Simulation summary

formula; symmetry; functional; remark; result
ScAlO3; R3c; PBE; without LO-TO splitting; top zone-centre optical mode 683 1/cm
TlIn2P3; P3m1; PBEsol; -; heat of formation -0.07 eV atom⁻¹